First-principles data

interstitial H in amorphous In-Ga-Zn oxide (In:Ga:Zn = 4:1:1), 174-atom sample no. 1 by DD-PBE0 (remark: a learned potential made the glass; not checked against measurements) → depth of the (+1/-1) level below the conduction band edge with each charge state at its most stable site and only the hydride counted at -1 -1.04 eV, energy separation E<sub>C</sub> − E<sub>T</sub> for the +1/-1 transition between the lowest-energy sites of the two charge states -0.66 eV
gaseous AlH2(OH2), name: aquadihydridoaluminium by ωB97M-V//ωB97X-D3(BJ) → energy of the relaxed cation relative to the cation at the neutral geometry -1.18 eV
displacement of one H<sub>2</sub>O from [Cr(HO<sub>2</sub>)(H<sub>2</sub>O)<sub>5</sub>]²⁺(aq) by HO<sub>2</sub>⁻(aq) to form [Cr(HO<sub>2</sub>)<sub>2</sub>(H<sub>2</sub>O)<sub>4</sub>]⁺(aq), ligand, in any protonation state: peroxide by ωB97M-V/C-PCM//B3LYP-D4 with no outer waters (remark: the same calculation in ωB97M-V/SMD missed its lab check) → base-10 logarithm of the binding constant K at 25 °C 27.6
a-InGaZnO (In:Ga:Zn = 1:1:2), O atom (bonded to 1 In, 1 Ga and 1 Zn at 1.81 to 2.13 Å), quenched sample no. 2, free of defects by HSE06 on r2SCAN geometries (remark: such values missed their lab check; a learned potential made the glass) → ¹⁷O quadrupole coupling constant (C_Q) 4.21 MHz
alpha-Al2O3 [R-3c], In on Al's site, charge -1, spin 1/2, about C3 symmetry, nucleus: O with 3 Al at 1.80 to 1.90 Å and 1 In at 2.10 Å, 2.1 Å from the atom with the most spin, mean of 3 alike by PBEsol on HSE06 geometries (remark: this charge is never the stable one) → Fermi contact hyperfine coupling a<sub>iso</sub> of ¹⁷O -133 MHz, ¹⁷O axial hyperfine parameter b with A∥ = a + 2b -14.4 MHz, spin density integrated over the atom's Voronoi cell 0.102 electrons
wurtzite GaN with La on 8.33% of the cation sites, stress-free, one quasi-random Ga44La4N48 cell by PBEsol (remark: the same calculation in HSE06 missed its lab check) → theoretical VBM–CBM gap (counting any defect levels) 1.4 eV
reaction cyclo[CH2CH2CH2CHCHCH]* → chd* + H* on Mo/N-terminated β-Mo2N(001), chd: 1,3-cyclohexadiene by optB88-vdW//rev-vdW-DF2 (remark: the same calculation in rev-vdW-DF2 missed its lab check) → intrinsic activation energy of the surface step, from the adsorbed reactant 0.41 eV
gas-phase reaction Zr(SiMe3)4 → Zr(SiMe3)3 + SiMe3 by PBE0-D3(BJ) (remark: not checked against measurements) → bond dissociation enthalpy (BDE) at 298 K 232.1 kJ/mol, ΔrS(298 K, 1 bar) 183 J/(mol K)
H impurity at a coherent Ir(111)–Ru(0001) interface, one solute per 0.77 nm² of interface, lattice-matched at 1:1 surface cells with a 0° twist, mismatch strain of 0.5% and 0.5% taken up by Ru by RPBE (remark: the same calculation in r2SCAN missed its lab check; an idealized interface, with no sites tried inside the Ru; the conductor would break within itself first) → Rice-Wang change in cleavage work per impurity atom (negative when embrittling), impurity left on the Ru side of the cleaved interface -1.26 eV
Rb<sub>3</sub>Au<sub>7</sub> [Cmmm], r2SCAN-optimized geometry with lattice parameters a < c < b by r2SCAN with spin–orbit coupling → specific Sharvin conductance, (111) plane 0.203 ×10¹⁵ S/m²
the reaction Ta((CH3)3CN)(N(CH3)2)3(g) + 3/2 [Al(N(CH3)2)3]2(g) → Al3Ta(s) + CH3C(CH2)CH3(g) + 13/2 HN(CH3)2(g) + 9/2 CH3NCH2(g) + 2 HCN(g) + 3/2 H2(g) by r2SCAN+rVV10//rev-vdW-DF2 (remark: this method missed its lab check, putting depositions too far uphill) → ZPE-uncorrected reaction energy (electronic energies only) 15.97 eV, reaction free energy at 200 °C with each gas at 1 bar 4.89 eV, reaction free energy at 300 °C with each gas at 1 bar 2.81 eV, reaction free energy at 400 °C with each gas at 1 bar 0.74 eV
an O vacancy near the interface of amorphous HfO2 on amorphous In3GaZn2O8, 0.7 Å into the amorphous In3GaZn2O8 from interface 2, at a site bonded to 1 Hf + 3 In by HSE06 (remark: one site in one model; one charge is only metastable; the glass itself may hold the carrier; not converged with the cell's size; a lower structure may be missing; this method missed its lab check) → defect level (+2/+1) above E<sub>V</sub> of a-In<sub>3</sub>GaZn<sub>2</sub>O<sub>8</sub> 2.97 eV, depth of the (+2/+1) defect level below the conduction band edge of amorphous In<sub>3</sub>GaZn<sub>2</sub>O<sub>8</sub> -0.71 eV, defect level (+2/+1) above E<sub>V</sub> of a-HfO<sub>2</sub> 2.96 eV, depth of the (+2/+1) defect level below the conduction band edge of amorphous HfO<sub>2</sub> 2.59 eV, defect level (+2/0) above E<sub>V</sub> of a-In<sub>3</sub>GaZn<sub>2</sub>O<sub>8</sub> 2.54 eV, depth of the (+2/0) defect level below the conduction band edge of amorphous In<sub>3</sub>GaZn<sub>2</sub>O<sub>8</sub> -0.27 eV
OH-terminated amorphous SiO<sub>2</sub> (4.1 OH nm⁻²), reaction [CHO2]* + HfCl4 → Cl* + [CHO2]HfCl3 at a full inhibitor layer of HCOOH (bound by HCOOH + OH* → CHO2* + H2O; 4.1 per nm²), less one molecule per cell,, 1.45 nm² supercell, gas pressure 10 Pa by transition-state theory on HSE06-D3(BJ)//r2SCAN+rVV10 (remark: not checked against measurements; an unconfirmed saddle; one patch of a glass that a learned potential made; the slab has a lower form; with estimated vibrations) → log10 of the site-normalized net reaction rate in s⁻¹ at 150 °C, with competing channels neglected 2.3, log10 of the site-normalized net reaction rate in s⁻¹ at 250 °C, with competing channels neglected 2.0, log10 of the site-normalized net reaction rate in s⁻¹ at 350 °C, with competing channels neglected 1.6
the reaction Ti(N(CH3)2)3* → Ti(N(CH3)2)2* + N(CH3)2* on N/Ti-terminated TiN(100) by optB88-vdW//rev-vdW-DF2 (remark: this method puts whole depositions too far uphill) → ΔE of reaction with adsorbates at infinite separation 0.73 eV
gas-phase reaction Ga(Me-amd) → Ga + Me-amd, Me-amd: N,N'-dimethylacetamidinato by a collision-limit estimate on CCSD(T)//PBE0-D3(BJ) (remark: not checked against measurements; the program warned about an electronic state) → log10 of the upper limit to the high-pressure-limit rate constant (s⁻¹) at 200 °C -24.9, log10 of the upper limit to the high-pressure-limit rate constant (s⁻¹) at 300 °C -17.7, log10 of the upper limit to the high-pressure-limit rate constant (s⁻¹) at 400 °C -12.6
the gas-phase ion-pair formation e⁻ + GeClI3 → GeClI2⁺ + I⁻ + e⁻ by ωB97M-V//ωB97X-D3(BJ) (remark: not checked against measurements) → reaction threshold energy from thermochemistry at 0 K 7.21 eV
gas-phase reaction [ZrI4]2 → 2 ZrI4 by ωB97M(2)//PBE0-D3(BJ) (remark: not checked against measurements) → reaction enthalpy for dissociation at 298 K 47.6 kJ/mol
W/o-Hf<sub>0.5</sub>Zr<sub>0.5</sub>O<sub>2</sub>/W stack in short circuit ((001)-oriented Pca2_1 film, (110)-oriented metal), 8 cation planes thick, ordered alloy, bcc W strained to fit the film, abrupt single-domain model, polarization counted from cubic fluorite, with 1 O added for each outermost cation at its top interface, polarized toward the top interface by PBEsol with a finer k-mesh on r2SCAN+rVV10 geometries (remark: not checked against measurements; includes any change in the interface's reconstruction) → uncorrected oxygen incorporation energy at the stoichiometric interface with respect to O<sub>2</sub> at 0 K -3.86 eV per O added
Ga,F-codoped t-ZrO<sub>2</sub> (P42/nmc) with 12.5% Ga on the cation sublattice and 6.25% F on the anion sublattice, zero external stress, random alloy modelled by one Zr<sub>28</sub>Ga<sub>4</sub>O<sub>60</sub>F<sub>4</sub> SQS by r2SCAN+rVV10 → effective coordination number around F 2.2, mean interatomic distance from F to its bonded neighbors 2.144 angstrom
otherwise chlorine-covered, 2×1-reconstructed (001) surface of silicon, reaction Al(CH3)3(g) → Al(CH3)2* + CH3* (dissociative adsorption) at the two atoms of one dimer (bare Si and bare Si), calculated in a cell of 2.36 square nanometers by RPBE//r2SCAN+rVV10 (remark: not checked against measurements) → reaction energy relative to the separated reactants -1.72 eV
HfC [Fm-3m], H<sub>i</sub> migration by PBEsol on rescaled r2SCAN geometries (remark: not checked against measurements) → activation barrier for 3D migration neglecting zero-point vibrational energy 0.50 eV, E<sub>m</sub> for 3D diffusion (incl. r2SCAN ZPE) 0.34 eV
N on O's site in amorphous InGaZnO4, at an O site originally bonded to In at 2.06 Å, Zn at 2.16 Å, In at 2.21 Å, In at 2.24 Å by DD-PBE0 (remark: a learned potential made the glass; not checked against measurements, and a related check on crystals missed; a single hole may be bound too weakly; one site in one model; includes a lasting rearrangement of the glass) → correlation energy U 0.57 eV
V3Ga2N [P4132], r2SCAN structure by r2SCAN (remark: a lower, magnetic state may exist) → resistivity–mean free path product, constant-λ approximation 42.9 ×10⁻¹⁶ Ω m²
a-InGaZnO (In:Ga:Zn = 3:1:1), O atom (bonded to 4 In; 2.85 Å from the defect) at interstitial H (charge +1; as a hydroxyl; nearest metals Zn at 2.4 Å, Zn at 2.4 Å, In at 2.6 Å, Zn at 2.8 Å and Zn at 2.9 Å) by r2SCAN (remark: not checked against measurements; a learned potential made the glass; without the cell's charged background, about 0.2 eV higher per unit of positive charge; with the core hole its sign may differ) → O 1s XPS binding energy shift (initial-state approximation) referenced to the mean of all O sites in the defect-free film 0.15 eV, O 1s binding energy shift without final-state effects, relative to the same atom in the absence of the defect -0.01 eV
a-InGaZnO (In:Ga:Zn = 2:1:1), O atom (bonded to 1 In, 1 Ga and 1 Zn; 2.53 Å from the defect) at interstitial H (charge -1; as a hydroxyl; nearest metals Ga at 2.5 Å, Ga at 2.6 Å, In at 2.8 Å, Ga at 3.1 Å and Ga at 3.1 Å) by LAK on r2SCAN geometries (remark: such values missed their lab check; a learned potential made the glass; it may ionize in a larger cell; metals trap two of the electrons, and in HSE06 such forms are almost never as stable as charge +1; includes a lasting rearrangement of the glass) → ¹⁷O quadrupole coupling constant (C_Q) 4.44 MHz
BN [F-43m], hafnium dopant on a boron site, +1 charge state, 1 × 10²⁰ defects per cm³, excluding phonon scattering by free carriers by HSE06 (partly with r2SCAN force constants) + T-matrix and Boltzmann transport (remark: the same calculation in r2SCAN missed its lab check on dopants that give free carriers; the defect's scattering is probably a little low; from a small supercell, whose images affect the defect strongly) → mean phonon-defect scattering rate τ⁻¹ at 3 THz from the force-constant perturbation V<sub>K</sub> alone 1.5 ns⁻¹, mean phonon-defect scattering rate τ⁻¹ at 4 THz from the force-constant perturbation V<sub>K</sub> alone 5.7 ns⁻¹, mean phonon-defect scattering rate τ⁻¹ at 6 THz from the force-constant perturbation V<sub>K</sub> alone 56 ns⁻¹, mean phonon-defect scattering rate τ⁻¹ at 8 THz from the force-constant perturbation V<sub>K</sub> alone 420 ns⁻¹, mean phonon-defect scattering rate τ⁻¹ at 12 THz from the force-constant perturbation V<sub>K</sub> alone 210 ns⁻¹, mean phonon-defect scattering rate τ⁻¹ at 16 THz from the force-constant perturbation V<sub>K</sub> alone 140 ns⁻¹
wurtzite Ga<sub>0.75</sub>Sc<sub>0.25</sub>N alloyed with Lu at 4.17% of the cation sites, zero external stress, random alloy modelled by one Ga<sub>34</sub>Sc<sub>12</sub>Lu<sub>2</sub>N<sub>48</sub> SQS by r2SCAN+rVV10 (remark: not checked against measurements) → c-axis longitudinal speed of sound under open-circuit conditions 7.00 km/s
amorphous In2O3, O atom (bonded to 4 In at 2.12 to 2.20 Å), defect-free, quenched sample 4 by LAK on r2SCAN geometries (remark: such values missed their lab check; a learned potential made the glass; the sign means little, as η is near 1) → ¹⁷O quadrupole coupling constant (C_Q) -1.63 MHz
SiO<sub>2</sub> on (001)-oriented Si<sub>0.5</sub>Ge<sub>0.5</sub> strained to match the silicon lattice, Si atom (bonded to 2 O at 1.65 Å, 1 B at 1.97 Å and 1 Ge at 2.44 Å; bonded to the added B; 0.5 Å into the amorphous SiO2 from the interface) at a Si dangling bond (backed by two Si and one Ge, a centre of the Pb family) with B in place of the Si (charge 0; 1.2 Å into the Si0.5Ge0.5 from the interface) in a stack by PBEsol ΔSCF on HSE06 geometries (remark: atoms' shifts narrowly missed their lab check; one small model of the interface; the alloy is an ordered stand-in; the frozen core made Si's shifts 12% too large in test molecules) → Si 2p binding energy shift with respect to the same atom without the defect -0.18 eV, initial-state contribution to the Si 2p core-level shift relative to the same atom without the defect -0.10 eV, Si 2p chemical shift due to final-state effects, relative to the same atom in the defect-free system -0.08 eV
one Ru atom on free-standing monolayer h-BN with a four-atom hole (one N and its three neighbours), where it lands by r2SCAN+rVV10 (remark: this method missed its lab check) → d<sub>⊥</sub> from the sheet mid-plane 0.00 angstrom
wurtzite GaN alloyed with La at 8.33% of the cation sites, (0001) film, +1% epitaxial strain, one Ga<sub>44</sub>La<sub>4</sub>N<sub>48</sub> SQS supercell by r2SCAN+rVV10 (remark: not checked against measurements) → κ<sub>⊥</sub> (static, perpendicular to c, fixed strain) 11.45, κ<sub>33</sub> (static, fixed strain) 12.56
isolated neutral Mo–Rh diatomic system, lowest electronic state identified by scalar-relativistic r2SCAN → splitting between the two lowest-energy electron configurations found (R = 1.5 Å) 0.14 eV, splitting between the two lowest-energy electron configurations found (R = 1.6 Å) 0.12 eV, splitting between the two lowest-energy electron configurations found (R = 1.8 Å) 0.14 eV, splitting between the two lowest-energy electron configurations found (R = 2 Å) 0.08 eV